{"compound": "monoclinic Mo8W2Nb", "space_group": "C2/m, monoclinic", "system": "-0.8% biaxial strain in the (010) plane", "method": "SevenNet-0 (machine-learned potential)", "cell volume per atom [Å³ per atom]": 16}
{"compound": "tetragonal ScInNa2Se4", "space_group": "I-4, tetragonal", "method": "HSE06", "remark": "doubtful: it relaxed to a cell whose proportions differ from the given one's by over 8%", "calculated E_gap [eV]": 3.2}
{"compound": "rhombohedral Sc2SnSe4", "space_group": "R-3m, rhombohedral", "method": "rev-vdW-DF2", "cell volume per atom [Å³ per atom]": 25}
{"compound": "tetragonal Al6Sn4TiHf", "space_group": "I-42m, tetragonal", "system": "on the lattice of HfTiGa4Al6", "method": "v2-sregTM", "calculated E_gap [eV]": 0.0}
{"compound": "Ti2Te", "space_group": "Cmcm", "method": "BEEF-vdW", "remark": "doubtful: it includes the strain energy of another functional's geometry", "ΔEf [eV/atom]": -0.3}
{"compound": "monoclinic SrBaSi4", "space_group": "P2/m, monoclinic", "method": "r²SCAN", "cell volume per atom [Å³ per atom]": 25}
{"compound": "orthorhombic InCu4Au", "space_group": "Cmmm, orthorhombic", "method": "PBEsol", "remark": "without LO-TO splitting", "ω_max(Γ) [1/cm]": 221}
{"compound": "monoclinic CuFeSr2O4", "space_group": "C2/m, monoclinic", "system": "at 4.5 GPa", "method": "PBEsol", "maximum spin magnetic moment on a single atom [Bohr magnetons]": 2.358}